Calculated properties

crystal & symmetry & theory & remark & result \\
\hline
La₂Ni₃RhP₄ & P-4m2, #115 & DFT (r2SCAN) & - & V/N 15.8 Å³ per atom \\
VPd₂Cu₂ & C2/m, #12 & DFT (r2SCAN) & metallic, and in good metals electrons carry most of the heat & bulk/shear modulus ratio 2.56; longitudinal acoustic velocity 5.09 km s⁻¹; transverse speed of sound 2.58 km s⁻¹; v_m 2.90 km s⁻¹; Debye temp. 364 K; lower limit of lattice thermal conductivity 1.0 W m-1 K-1 \\
LaMgFeSnO6 & Pc & r²SCAN+U & - & T_CW -86 K \\
Rb₄MgU₃O₁₂ & Im-3m, #229 & r²SCAN shifted to the HSE06 gap & - & photon energy at which the direct absorption coefficient reaches 10 μm⁻¹ 4.27 eV; direct contribution to the absorption coefficient at 589 nm 0.00 per μm; limiting efficiency of a 0.5-micrometre-thick solar cell based on the direct absorption spectrum 0.0 % \\
CaPt₃As & P4/nmm, #129 & DFT (r2SCAN) & - & ω_p 3.69 eV; RMS Fermi velocity 4.15 ×10⁵ m/s; ρλ 16.2 ×10⁻¹⁶ Ω m²; plasma frequency along the direction where it is lowest 3.58 eV; largest principal plasma frequency 3.92 eV; product of bulk resistivity and mean free path (ρ_0λ) along the optimal axis 13.4 ×10⁻¹⁶ Ω m² \\
Rb₄Na₂BiP & P-6m2, #187 & r²SCAN+rVV10 & - & electron effective mass m* 0.14 m_e \\
CoCr2Ti3(PO4)6 & P1 & r²SCAN+U & - & mean Bader basin volume V_Bader of Co 8.9 Å³; mean Bader basin volume V_Bader of Cr 11.9 Å³; mean Bader basin volume V_Bader of Ti 6.9 Å³; mean Bader basin volume V_Bader of P 2.8 Å³; mean Bader basin volume V_Bader of O 15.3 Å³ \\
Ta4NiAs & I422 & DFT (r2SCAN) & - & unscreened Drude plasma frequency ħω_p 3.25 eV; smallest eigenvalue of the unscreened plasma frequency tensor 2.56 eV; lowest plasmon energy 21.47 eV; absorptance averaged over the solar spectrum in the opaque limit 44 %; luminous transmittance of a 10 nm thick film 23 %; spectral width of the indefinite-permittivity range 0.00 eV \\